First-principles data

According to HSEsol, Al31Bi2Sb15As16 [P1] has a volume of 25.8 Å3/atom.